Calculated properties

We ran r²SCAN on Ba5Eu (Cmmm) and found that its net magnetization is 1.39 μ_B/atom.

When Ba2Pd2Au (Immm) is calculated with r²SCAN, the worst-axis ρ_0λ is 47.1 ×10⁻¹⁶ Ω m².

We ran r2SCAN+rVV10 on NaHgNpCl6 (P312, No. 149) and found that its shortest Np–Cl distance is 2.64 Å, its shortest Na–Cl distance is 2.76 Å and its shortest Hg–Cl distance is 2.87 Å.

When Gd2GeBr2 (P-3m1) is calculated with r2SCAN+rVV10, the theoretical E_g is 0.33 eV.

We ran r²SCAN on NaLiNpS3 (P21/m) and found that its Np-site μ_spin magnitude (incl. SOC) is 2.69 μB.

When Na2LiInBr4 (Cmcm, No. 63) is calculated with r2SCAN+rVV10 shifted to the HSE06 gap, the direct absorption onset at α = 1 μm⁻¹ is 4.26 eV, the theoretical absorption threshold measured from the band-gap energy is 0.04 eV, the direct absorption onset at α = 10 μm⁻¹ is 4.44 eV, the optical absorption coefficient for vertical transitions at a wavelength of 589 nm is 0.00 per μm and the theoretical maximum power conversion efficiency of a 0.5 μm thick solar cell from direct absorption is 0.0 %.

We ran r²SCAN on Pd6GaSb (P4/mmm) and found that its ε′(633 nm) is -5.0 and its imaginary dielectric function ε_2(633 nm) is 38.

When ordered Ba1.5Ca1.5MnN4 (P212121, No. 19) is calculated with r²SCAN, the formation energy relative to the convex hull is 0.0 meV atom⁻¹, the atomisation energy per atom is 4.50 eV atom⁻¹ and the ρ_calc is 4.70 g/cc.

When La8Ir4Ag (C2/m, No. 12) is calculated with r²SCAN, the bulk modulus B is 43 GPa.

We ran r2SCAN+U on Cr(BF4)F (C2/c) and found that its Weiss constant θ is 8.4 K.

We ran r²SCAN on Zn4GaAl (F-43m) and found that its NN Zn–Zn separation is 2.55 Å, its shortest Zn–Al distance is 2.99 Å and its shortest Zn–Ga distance is 2.99 Å.

We ran r²SCAN on ScPd9Sb2 (P4/mmm, No. 123) and found that its interband ε_2 at 3 eV is 15 and its interband ε_2 at 5 eV is 7.3.